DFT results

Crystal  Space group  Case  Functional  Remark  Top optical phonon [cm⁻¹]
orthorhombic gallium aluminum antimonide (Ga3AlSb4)  Amm2  +2.4% [001] uniaxial strain, lateral dimensions fixed  PET-OMAD-S (machine-learned potential)  without LO-TO splitting  309
rhombohedral barium lanthanum tantalum oxide (Ba2LaTaO6)  R-3  +2.4% axial strain in the [1-100] direction  r2SCAN  without LO-TO splitting  775
tetragonal lanthanum yttrium vanadium oxide (LaYV2O8)  I-4  biaxial ε∥ = -2%, (100) plane  PBEsol  without LO-TO splitting  845
MoPt2  Immm  -0.8% biaxial strain in the (100) plane  r2SCAN  without LO-TO splitting  188
tetragonal LaPdHgGa2 intermetallic  I-4m2  -  HSE06  without LO-TO splitting  215
TlSnI3  R-3  -  r2SCAN+rVV10  without LO-TO splitting  115
tetragonal Sc2HfAu intermetallic  P4/mmm  in the unit cell of Sc2HfCu  MACE-MPA-0 (machine-learned potential)  without LO-TO splitting  216
orthorhombic InLuOS  Cmme  -  PBEsol  without LO-TO splitting  523
tetragonal Al2In2P3As  P-4m2  +3% axial strain in the [110] direction  GFN1-xTB (tight binding)  without LO-TO splitting  360
NbVW  P-3m1  +3.6% shear strain between [0001] and [1-100]  HISS  doubtful: it relaxed to a cell whose proportions differ from the given one's by over 8%; without LO-TO splitting  298
monoclinic K2GeSeTe  P2_1/m  -  PBEsol  without LO-TO splitting  254
C15 Cr2Ta  -  biaxial ε∥ = +2.25%, (111) plane  PBEsol  without LO-TO splitting  404
rhombohedral palladium cadmium fluoride (PdCdF6)  R-3  -  PET-OMAD-S (machine-learned potential)  without LO-TO splitting  574
rhombohedral cadmium yttrium bismuth oxide (Cd2YBiO6)  R3  -  PET-OMat-S (machine-learned potential)  without LO-TO splitting  594
rhombohedral Y2ZnCo3 intermetallic  R-3m  -  PBEsol  without LO-TO splitting  271
trigonal hafnium zirconium carbide (HfZr2C3)  P3m1  biaxial ε∥ = -0.8%, (0001) plane  r2SCAN  without LO-TO splitting  682